First-principles data

[MS1] Hf2PtS3Se3, two-dimensional (2D) nanosheet: ionization potential (IP) = 5.90 eV
[r2SCAN+D3(BJ)] trigonal Hf4ZrSe8Te2 (P3m1, No. 156), neutral Hf vacancy defect (site 2 of 4), supercell size: 45 atoms, reference: pure elements: E_form = 5.20 eV
[r²SCAN] trigonal Zr6Bi2As (P31m, No. 157): cell length a = 7.747 Å, c-axis length = 3.905 Å
[r²SCAN] orthorhombic TaNb2(010) (Cmmm, No. 65), 13.9-Å-thick slab: surface formation energy = 2.44 J m⁻²